Simulation summary

crystal, system, method, remark, result
C-type (bixbyite) Y₂O₃(111) without adsorbates, "Br atom (bonded to 3 Y of the surface) of reacted HBr (split into Br (on Y) and H (on O)), areal coverage of 0.52 per square nanometer", r2SCAN on r2SCAN+rVV10 geometries, other products may be lower, "ground-state q_Bader(Br) -0.80 e; atoms-in-molecules (AIM) charge on Br with the core vacancy present and its charge counted 0.01 e; ΔN_Bader of the adsorbate (core-hole state minus ground state, overestimates charge transfer) 0.19"
bare m-ZrO₂(-111) surface, "Br atom (in Br3Si; bonded to Si; one of 2 alike) of reacted SiBr4 (split into Br3Si (on O and Zr) and Br (on Zr)), areal coverage of 0.75 per square nanometer", r2SCAN on r2SCAN+rVV10 geometries, other products may be lower, "ground-state q_Bader(Br) -0.65 e; atoms-in-molecules (AIM) charge on Br with the core vacancy present and its charge counted 0.08 e; ΔN_Bader of the adsorbate (core-hole state minus ground state, overestimates charge transfer) 0.15; range (max − min) of Br 3d5/2 shifts over like atoms in the initial-state approximation 0.19 eV"